r2SCAN run on ScHfAg4 [P4/mmm] finished: density of states within about 0.4 eV of the Fermi level = 0.385 states/eV per atom
HISS run on rhombohedral intermetallic Sc2IrNi3 [R-3m] finished: density of states within about 0.4 eV of the Fermi level = 0.547 states/eV per atom
PBEsol run on orthorhombic intermetallic CaHf2Ir2 [Fmmm] finished: density of states within about 0.4 eV of the Fermi level = 0.600 states/eV per atom
PBEsol run on Cr5B2Ge [I4/mcm], neutral Cr vacancy (3-fold site), 32-atom cell finished: density of states within about 0.4 eV of the Fermi level = 0.921 states/eV per atom